Simulation summary

DFT-HSE06 predicts that a Mg–Mg defect pair (Mg_Al–Mg_Al) in corundum (alumina) (charge 0, spin 1, about Ci symmetry, nucleus: Al with 6 O at 1.83 to 1.98 Å, 1.96 Å from the atom with the most spin, mean of 2 alike) has a ²⁷Al nuclear quadrupole coupling constant (NQCC) of 2.98 MHz, an electric field gradient asymmetry parameter of 0.66, a Voronoi spin population of the atom of -0.006 electrons, an atomic s spin population ρs (PAW sphere) of -0.002 electrons, a p contribution to the site's PAW-sphere spin magnetisation of -0.003 electrons and a d-projected spin magnetization within the atom's PAW sphere of -0.002 electrons.
r2SCAN on HSE06 geometries gives O on N's site next to Ti on Al's site in wurtzite AlN (P63mc) (charge -1, spin 3/2, about C1 symmetry, nucleus: Al with 4 N at 1.81 to 1.90 Å, 3.2 Å from the atom with the most spin) a ²⁷Al nuclear quadrupole coupling constant (NQCC) of -4.94 MHz and a Voronoi spin population of the atom of 0.015 electrons.
PBEsol on HSE06 geometries predicts that an Al–F defect pair (Al_Si–F_i) in 4H-silicon carbide (4H polytype, charge -1, spin 1/2, on the hexagonal site of Si, about C1 symmetry, nucleus: Al with 1 F at 1.77 Å and 3 C at 1.94 to 1.99 Å, part of the defect, 2.44 Å from the atom with the most spin) (remark: this charge is never the stable one) has a ²⁷Al nuclear quadrupole coupling constant (NQCC) of 20.0 MHz and a Voronoi spin population of the atom of 0.044 electrons.
DFT-HSE06 gives an Al–Y defect pair (Al_Hf–Y_Hf) in ordered Hf0.5Zr0.5O2 (Pc) (polar orthorhombic phase, Hf and Zr in alternate (001) planes, charge -1, spin 1/2, about C1 symmetry, nucleus: Al with 6 O at 1.90 to 2.01 Å, part of the defect, 1.9 Å from the atom with the most spin) (remark: this charge is never the stable one) a ²⁷Al nuclear quadrupole coupling constant (NQCC) of -4.09 MHz, an electric field gradient asymmetry parameter of 0.75, a Voronoi spin population of the atom of -0.010 electrons, an atomic s spin population ρs (PAW sphere) of -0.003 electrons, a p contribution to the site's PAW-sphere spin magnetisation of -0.005 electrons and a d-projected spin magnetization within the atom's PAW sphere of -0.001 electrons.
DFT-HSE06 predicts that an Al–O defect pair (Al_Y–O_i) in cubic yttrium oxide (charge +1, spin 1/2, on the Y site with 6 O at a mean 2.28 Å, about C1 symmetry, nucleus: Al with 5 O at 1.82 to 2.09 Å, part of the defect, 3.03 Å from the atom with the most spin) (remark: this charge is never the stable one) has a ²⁷Al nuclear quadrupole coupling constant (NQCC) of -6.80 MHz, an electric field gradient asymmetry parameter of 0.62, a Voronoi spin population of the atom of -0.004 electrons, an atomic s spin population ρs (PAW sphere) of -0.001 electrons, a p contribution to the site's PAW-sphere spin magnetisation of -0.001 electrons and a d-projected spin magnetization within the atom's PAW sphere of -0.001 electrons.
DD-PBE0 on HSE06 geometries gives an Al–Ti defect pair (Al_Si–Ti_Hf) in hafnon (hafnium silicate) (charge +2, spin 3/2, about C1 symmetry, nucleus: Al with 4 O at 1.69 to 1.81 Å, part of the defect, 1.81 Å from the atom with the most spin) a ²⁷Al nuclear quadrupole coupling constant (NQCC) of -14.9 MHz and a Voronoi spin population of the atom of -0.005 electrons.
DD-PBE0 on HSE06 geometries gives an Al–Al defect pair (Al_Si–Al_Si) in beta-silicon nitride (P63/m) (charge -1, spin 1/2, about Cs symmetry, nucleus: Al with 4 N at 1.81 to 1.87 Å, part of the defect, 1.87 Å from the atom with the most spin, mean of 2 alike) a ²⁷Al nuclear quadrupole coupling constant (NQCC) of 4.87 MHz and a Voronoi spin population of the atom of 0.001 electrons.